formula	symmetry	method	result
Al2Ir2CoFeV2	P-4m2	DFT-r2SCAN	resistivity × MFP, worst axis 18.0 ×10⁻¹⁶ Ω m²; degree of transport spin polarisation 26 %
Zr4CoS8	C2/m	DFT-r2SCAN	resistivity × MFP, worst axis 120 ×10⁻¹⁶ Ω m²; degree of transport spin polarisation -16 %
W5Ti	Cmmm	DFT-r2SCAN	resistivity × MFP, worst axis 12.3 ×10⁻¹⁶ Ω m²
TiHf3Sb2As2	P3m1	DFT-r2SCAN	resistivity × MFP, worst axis 57.7 ×10⁻¹⁶ Ω m²
In4Ag5Ba2	Fmmm	DFT-r2SCAN	resistivity × MFP, worst axis 25.5 ×10⁻¹⁶ Ω m²
PtRh2CoLa8	P2/m	DFT-r2SCAN	resistivity × MFP, worst axis 39.5 ×10⁻¹⁶ Ω m²; degree of transport spin polarisation -5 %
OsPbCa2O6	R3	DFT-r2SCAN	resistivity × MFP, worst axis 68.4 ×10⁻¹⁶ Ω m²; degree of transport spin polarisation 100 %
Mg2Ru2Sn	P4/mbm	DFT-r2SCAN	resistivity × MFP, worst axis 28.0 ×10⁻¹⁶ Ω m²; degree of transport spin polarisation 5 %
Zn2IrTi2	Cmmm	DFT-r2SCAN	resistivity × MFP, worst axis 32.4 ×10⁻¹⁶ Ω m²
SrAg2InSe4	I-42m	r²SCAN+rVV10	resistivity × MFP, worst axis 737 ×10⁻¹⁶ Ω m²
Sn2CuMg3Y3	P-62m	DFT-r2SCAN	resistivity × MFP, worst axis 80.3 ×10⁻¹⁶ Ω m²
SnRh2Mg4Ge	P-6m2	DFT-r2SCAN	resistivity × MFP, worst axis 62.2 ×10⁻¹⁶ Ω m²
VScGe	P4/nmm	DFT-r2SCAN	resistivity × MFP, worst axis 32.5 ×10⁻¹⁶ Ω m²; degree of transport spin polarisation 30 %
Sr3Zn2In4	C2/m	DFT-r2SCAN	resistivity × MFP, worst axis 35.1 ×10⁻¹⁶ Ω m²
InNbTaC	P-6m2	DFT-r2SCAN	resistivity × MFP, worst axis 25.7 ×10⁻¹⁶ Ω m²
In5RhU	P4/mmm	DFT-r2SCAN	resistivity × MFP, worst axis 29.3 ×10⁻¹⁶ Ω m²